When BaAg4 (space group Fmmm, no. 69) is calculated with r²SCAN, the plasma frequency ωp is 4.13 eV, the rms electron group velocity at EF is 8.60 ×10⁵ m/s, the ρ0 × λ is 25.7 ×10⁻¹⁶ Ω m², the minimum plasma frequency is 2.75 eV, the maximum plasma frequency is 4.68 eV and the ρ0λ along the best axis is 20.5 ×10⁻¹⁶ Ω m². We ran r²SCAN on Ti2Mo (space group C2/m) and found that its plasma frequency ωp is 3.52 eV, its rms electron group velocity at EF is 2.80 ×10⁵ m/s, its ρ0 × λ is 12.2 ×10⁻¹⁶ Ω m², its minimum plasma frequency is 3.30 eV, its maximum plasma frequency is 3.82 eV and its ρ0λ along the best axis is 10.3 ×10⁻¹⁶ Ω m². When La7Bi (space group Fm-3m, no. 225) is calculated with r²SCAN, the plasma frequency ωp is 2.95 eV, the rms electron group velocity at EF is 3.73 ×10⁵ m/s and the ρ0 × λ is 22.6 ×10⁻¹⁶ Ω m². When Rb4MnS4 (space group P42/nmc) is calculated with r²SCAN+rVV10, the plasma frequency ωp is 0.26 eV, the rms electron group velocity at EF is 0.96 ×10⁵ m/s, the ρ0 × λ is 754 ×10⁻¹⁶ Ω m², the minimum plasma frequency is 0.13 eV, the maximum plasma frequency is 0.30 eV and the ρ0λ along the best axis is 565 ×10⁻¹⁶ Ω m². When VW (space group Cmmm, no. 65) is calculated with r²SCAN, the plasma frequency ωp is 7.17 eV, the rms electron group velocity at EF is 5.47 ×10⁵ m/s, the ρ0 × λ is 5.95 ×10⁻¹⁶ Ω m², the minimum plasma frequency is 7.05 eV, the maximum plasma frequency is 7.35 eV and the ρ0λ along the best axis is 5.60 ×10⁻¹⁶ Ω m². When HfPdGa (space group P-62m, no. 189) is calculated with r²SCAN, the plasma frequency ωp is 2.88 eV, the rms electron group velocity at EF is 4.63 ×10⁵ m/s, the ρ0 × λ is 27.8 ×10⁻¹⁶ Ω m², the minimum plasma frequency is 0.86 eV, the maximum plasma frequency is 4.83 eV and the ρ0λ along the best axis is 9.83 ×10⁻¹⁶ Ω m². We ran r²SCAN on Fe3AuN (space group Pm-3m) and found that its plasma frequency ωp is 3.32 eV, its rms electron group velocity at EF is 3.18 ×10⁵ m/s, its ρ0 × λ is 17.0 ×10⁻¹⁶ Ω m² and its spin polarization P of the electric current is 19 %. When CoZr6N4 (space group Cmcm, no. 63) is calculated with r²SCAN, the plasma frequency ωp is 3.08 eV, the rms electron group velocity at EF is 3.62 ×10⁵ m/s, the ρ0 × λ is 20.0 ×10⁻¹⁶ Ω m², the minimum plasma frequency is 2.00 eV, the maximum plasma frequency is 3.53 eV and the ρ0λ along the best axis is 15.9 ×10⁻¹⁶ Ω m². We ran r²SCAN on NbRhZn2 (space group F-43m, no. 216) and found that its plasma frequency ωp is 0.50 eV, its rms electron group velocity at EF is 1.66 ×10⁵ m/s and its ρ0 × λ is 358 ×10⁻¹⁶ Ω m². When Mg3ZrCo8 (space group P3m1, no. 156) is calculated with r²SCAN, the plasma frequency ωp is 3.80 eV, the rms electron group velocity at EF is 3.10 ×10⁵ m/s, the ρ0 × λ is 12.8 ×10⁻¹⁶ Ω m², the minimum plasma frequency is 3.62 eV, the maximum plasma frequency is 3.89 eV and the ρ0λ along the best axis is 11.8 ×10⁻¹⁶ Ω m². When Ca3IrSn3 (space group C2/m) is calculated with r²SCAN, the plasma frequency ωp is 2.87 eV, the rms electron group velocity at EF is 4.18 ×10⁵ m/s, the ρ0 × λ is 28.5 ×10⁻¹⁶ Ω m², the minimum plasma frequency is 1.50 eV, the maximum plasma frequency is 4.31 eV and the ρ0λ along the best axis is 13.1 ×10⁻¹⁶ Ω m². We ran r²SCAN on Nb6MoPt (space group Pm-3, no. 200) and found that its plasma frequency ωp is 4.22 eV, its rms electron group velocity at EF is 3.47 ×10⁵ m/s and its ρ0 × λ is 10.2 ×10⁻¹⁶ Ω m². We ran r²SCAN on Ba2Al2Sn5 (space group P4/mmm, no. 123) and found that its plasma frequency ωp is 5.00 eV, its rms electron group velocity at EF is 7.71 ×10⁵ m/s, its ρ0 × λ is 16.7 ×10⁻¹⁶ Ω m², its minimum plasma frequency is 3.58 eV, its maximum plasma frequency is 5.57 eV and its ρ0λ along the best axis is 14.2 ×10⁻¹⁶ Ω m². We ran r²SCAN on Ti4Pd3Al2 (space group C2/m, no. 12) and found that its plasma frequency ωp is 2.34 eV, its rms electron group velocity at EF is 2.34 ×10⁵ m/s, its ρ0 × λ is 22.4 ×10⁻¹⁶ Ω m², its minimum plasma frequency is 2.02 eV, its maximum plasma frequency is 2.70 eV and its ρ0λ along the best axis is 17.3 ×10⁻¹⁶ Ω m². When La2IrAgGe4 (space group Amm2, no. 38) is calculated with r²SCAN, the plasma frequency ωp is 3.46 eV, the rms electron group velocity at EF is 5.60 ×10⁵ m/s, the ρ0 × λ is 24.4 ×10⁻¹⁶ Ω m², the minimum plasma frequency is 2.21 eV, the maximum plasma frequency is 4.04 eV and the ρ0λ along the best axis is 18.8 ×10⁻¹⁶ Ω m². When La2Ni4AuP3 (space group P-4m2, no. 115) is calculated with r²SCAN, the plasma frequency ωp is 3.32 eV, the rms electron group velocity at EF is 3.65 ×10⁵ m/s, the ρ0 × λ is 18.0 ×10⁻¹⁶ Ω m², the minimum plasma frequency is 1.83 eV, the maximum plasma frequency is 3.85 eV and the ρ0λ along the best axis is 13.7 ×10⁻¹⁶ Ω m².